Calculated properties

Compound & Space group & Method & Remark & ΔE$_f$ [eV/atom] \\
\hline
Ti3HfCN3 & P4mm & DFT (PBEsol) & - & -1.67 \\
Ba-Hf-Bi compound BaHfBi$_2$ & #166 & DFT-LDA & - & -0.56 \\
tantalum tungsten molybdenum sulfide TaWMo$_2$S$_8$ & #156 & r²SCAN+D3(BJ) & - & -1.09 \\
Sc2Te & P-3m1 & MACE-MPA-0 (machine-learned potential) & - & -0.61 \\
Re1 S2 Se2 Ta1 & #156 & optB88-vdW & - & -0.68 \\
LuNbS4 & C2/c & DFT (PBEsol) & - & -1.32 \\
trilithium tantalate & #12 & DFT (PBEsol) & - & -2.50 \\
S1 Sn4 Sr2 Te5 & #12 & HSE06 hybrid DFT & - & -0.82 \\
Au5In & R32 & r2SCAN meta-GGA & - & -0.10 \\
hafnium gallium carbide Hf$_2$GaC & #160 & RPA@r²SCAN & - & -0.77 \\
Ba2 Bi1 O6 Sb1 & #12 & DFT-LDA & doubtful: it includes the strain energy of another functional's geometry & -2.44 \\
CaAl4 & I4/mmm & HSE06 hybrid DFT & - & -0.21 \\